IrMg$_{2}$H$_{4}$ [C2/m] by r2SCAN -> crystal density 5.81 g/cc, energy above the lowest-energy combination of other phases 0 meV atom⁻¹, cohesive energy E$_{c}$ 3.27 eV/atom, total density of states (TDOS) at E$_{F}$ 0.11 per eV per atom